Calculated properties

[HSE06 on r²SCAN+rVV10 geometries] Mn-doped rocksalt ZnO with 16.7% of the cation sites substituted, zero stress, one Zn40Mn8O48 special quasirandom structure (SQS) (remark: the same calculation in r2SCAN+rVV10 missed its lab check; a structure has almost no gap, so the k-mesh may be too coarse): energy difference from the wurtzite phase, E − E_wurtzite = 222.3 meV per formula unit
[r2SCAN] Be-Ge codoped zincblende AlN with 16.7% and 16.7% of the cations replaced, respectively, zero stress, one Al32Be8Ge8N48 special quasirandom structure (SQS) (remark: not checked against measurements): energy difference from the wurtzite phase, E − E_wurtzite = 8.9 meV per formula unit
[r²SCAN+rVV10] S-doped layered hexagonal ZnO, held flat, with S on 8.33% of anion sites, Zn48O44S4 supercell, cell shape and volume relaxed to zero stress (remark: not checked against measurements): energy difference from the wurtzite phase, E − E_wurtzite = 151.5 meV per formula unit
[LDA] layered hexagonal phase of ZnO containing sodium at 8.33% and aluminum at 8.33% of the cation sites, constrained to stay flat, zero stress, one Zn40Na4Al4O48 special quasirandom structure (SQS) (remark: not checked against measurements): energy difference from the wurtzite phase, E − E_wurtzite = 71.4 meV per formula unit
[PBEsol] zinc blende AlN with Be on 4.17% of the cation sites and Sn on 4.17% of the cation sites, stress-free, one quasi-random Al44Be2Sn2N48 cell (remark: not checked against measurements): energy difference from the wurtzite phase, E − E_wurtzite = 49.4 meV per formula unit
[PBEsol] h-BN-like bulk Al0.67Sc0.33N (layers kept flat) with 4.17% cation-site Hf and 4.17% anion-site C substitution, zero stress, one Al30Sc16Hf2C2N46 special quasirandom structure (SQS) (remark: not checked against measurements): energy difference from the wurtzite phase, E − E_wurtzite = 41.4 meV per formula unit
[r2SCAN] ZnO with 4.17% cation-site Si doping compensated by 4.17% cation-site vacancies in the layered-hexagonal (h-BN-type) phase, layers held planar, zero stress, one Zn44Si2O48 special quasirandom structure (SQS) (remark: not checked against measurements): energy difference from the wurtzite phase, E − E_wurtzite = 108.3 meV per formula unit
[HSE06 on r²SCAN+rVV10 geometries] B+Lu co-substituted rocksalt AlN (cation-site fractions: 4.17% B, 4.17% Lu), zero stress, one Al44B2Lu2N48 special quasirandom structure (SQS) (remark: the same calculation in r2SCAN+rVV10 missed its lab check): energy difference from the wurtzite phase, E − E_wurtzite = 334.0 meV per formula unit
[HSE06 on r²SCAN+rVV10 geometries] Mg+Zr co-substituted rocksalt AlN (cation-site fractions: 12.5% Mg, 12.5% Zr), zero stress, one Al36Mg6Zr6N48 special quasirandom structure (SQS) (remark: the same calculation in r2SCAN+rVV10 missed its lab check): energy difference from the wurtzite phase, E − E_wurtzite = 152.9 meV per formula unit
[r²SCAN+rVV10] As-doped layered hexagonal AlN, held flat, with As on 8.33% of anion sites, Al48N44As4 supercell, cell shape and volume relaxed to zero stress (remark: not checked against measurements): energy difference from the wurtzite phase, E − E_wurtzite = 343.5 meV per formula unit
[r²SCAN+rVV10] layered hexagonal phase of GaN containing strontium at 8.33% and hafnium at 8.33% of the cation sites, constrained to stay flat, zero stress, one Ga40Sr4Hf4N48 special quasirandom structure (SQS) (remark: not checked against measurements): energy difference from the wurtzite phase, E − E_wurtzite = 384.0 meV per formula unit
[HSE06 on r²SCAN+rVV10 geometries] rock salt AlN with P on 4.17% of the anion sites, Al48P2N46 supercell, cell shape and volume relaxed to zero stress (remark: the same calculation in r2SCAN+rVV10 missed its lab check): energy difference from the wurtzite phase, E − E_wurtzite = 389.2 meV per formula unit
[LDA] Na-Ga codoped zincblende ZnO with 16.7% and 16.7% of the cations replaced, respectively, zero stress, one Zn32Na8Ga8O48 special quasirandom structure (SQS) (remark: not checked against measurements): energy difference from the wurtzite phase, E − E_wurtzite = -0.8 meV per formula unit
[r²SCAN+rVV10] zb-Al0.75Sc0.25N with 2.08% of the cation sites and 2.08% of the N sites left vacant for charge compensation, zero stress, one Al35Sc12N47 special quasirandom structure (SQS) (remark: not checked against measurements): energy difference from the wurtzite phase, E − E_wurtzite = 125.1 meV per formula unit
[PBEsol] zinc blende GaN with Be on 25% of the cation sites and Hf on 25% of the cation sites, stress-free, one quasi-random Ga24Be12Hf12N48 cell (remark: not checked against measurements): energy difference from the wurtzite phase, E − E_wurtzite = 67.9 meV per formula unit
[r2SCAN] In-Y codoped zincblende AlN with 8.33% and 8.33% of the cations replaced, respectively, zero stress, one Al40In4Y4N48 special quasirandom structure (SQS) (remark: not checked against measurements): energy difference from the wurtzite phase, E − E_wurtzite = 52.9 meV per formula unit